Calculated properties

three-C-backbonded Si dangling bond plus CH3 near the interface between SiO2 and the polar faces of 4H-SiC, 0.8 Å into the 4H-SiC from interface 1, the Si face, (0001), of 4H-SiC against SiO2 / HISS (remark: one site in one model; the site was built around H, so may be tight; a lower structure may be missing; its depth differs with its charge; not checked against measurements) / passivation reaction energy (negative if exothermic) exchanging atoms with graphite and H2 molecules (Fermi level at mid-gap of 4H-SiC): -0.51 eV / ΔE_pass for CH4 → 1/2 H2 passivation (exothermic < 0), E_F at midgap of 4H-SiC: 0.95 eV